DFT results

Q: What does rev-vdW-DF2 give for Hf3Se4Te2 [C2/m]?
A: The V/N is 27 Å³ per atom.

Task: estimate the r2SCAN result for trigonal Pb4Ni3Pt2 [P3m1, #156] (under biaxial strain of -2.25% in the (0001) plane).
Answer: V/N 18 Å³ per atom

Q: What does PBEsol give for cubic SnAl3Fe2 [Fd-3m, #227]?
A: The V/N is 15 Å³ per atom.

Q: What does LDA give for C42H24N16Se2 [P-1]?
A: The V/N is 10 Å³ per atom.